[r²SCAN] 4H-silicon carbide, H(i)-P(C), ground-state structure at each charge state q (remark: the pair may not be bound; not checked against measurements): relaxation volume of the defect with charge +2, electron chemical potential at the VBM = 16.4 Å^3, relaxation volume for q = +2, EF at the CBM = 17.1 Å^3, strain derivative of the defect formation energy, dE_f/dε, for biaxial tension in the (001) plane, q = +2, EF at the VBM = -430 meV/%, strain derivative of the defect formation energy for uniaxial stress along [100] (tensile strain positive), charge state +2, EF at the VBM, minimum over defect orientations = -177 meV/%, maximum strain derivative of the defect formation energy over orientations, uniaxial tension along [100], charge state +2, Fermi level at the VBM = -166 meV/%
[HSE06] hafnia (HfO2) (Pca21), O(i)-Si(Hf), ground-state structure at each charge state q (remark: not checked against measurements): relaxation volume of the defect with charge +1, electron chemical potential at the VBM = 5.3 Å^3, relaxation volume for q = +1, EF at the CBM = 6.7 Å^3
[HSE06] silicon (Si), C(i)-N(Si), ground-state structure at each charge state q: relaxation volume of the defect with charge +1, electron chemical potential at the VBM = -18.6 Å^3, relaxation volume for q = +1, EF at the CBM = -21.5 Å^3, minimum dE_f/dε over defect orientations for biaxial tensile strain in the (001) plane, q = +1, EF at the VBM = 51 meV/%, biaxial strain coefficient of the defect formation energy ((001) plane, tensile positive), highest value over all orientations, charge state +1, Fermi energy at the valence-band edge = 329 meV/%, strain derivative of the defect formation energy for uniaxial stress along [110] (tensile strain positive), charge state +1, EF at the VBM, minimum over defect orientations = 11 meV/%, maximum strain derivative of the defect formation energy over orientations, uniaxial tension along [110], charge state +1, Fermi level at the VBM = 223 meV/%
[DD-r²SCAN] alpha-Al2O3 (R-3c), interstitial Co, in its lowest form at each charge (remark: not checked against measurements): relaxation volume of the defect with charge +2, electron chemical potential at the VBM = 12.0 Å^3, relaxation volume for q = +2, EF at the CBM = 28.1 Å^3